First-principles data

F2 adsorbed on amorphous HfO2 with 6.7 OH per nm², coverage 0.84 per nm², reacted: split into 2 × F (on Hf), 1 F-F bond opened / r2SCAN+rVV10 (remark: one small patch, and a learned potential made the glass) / length of the shortest adsorbate-to-surface F-Hf bond: 2.01 Å / shortest hydrogen bond donated by surface O-H groups, H···F distance: 1.52 Å